Simulation summary

Co$_{2}$Ba$_{2}$CsF$_{9}$ (R3m) was studied in PBE+U, where its volume equals 16 Å³ per atom.

Within rev-vdW-DF2, Ge$_{2}$Bi$_{4}$Se$_{3}$Te$_{5}$ (R3m) is found to have a formation energy of -0.2 eV per atom.

CuCoNb$_{6}$ (Pm$\bar{3}$) was studied in LDA (remark: doubtful: the average over energy may be far from the value at the Fermi level itself, and can even change the other way), where its density of states within about 0.2 eV of the Fermi level equals 0.950 states/eV per atom.

WGa$_{3}$Al$_{3}$O$_{12}$ (R3) (at 3 GPa) was studied in PET-OMat-S+D3(BJ) (machine-learned potential), where its volume equals 10 Å³ per atom.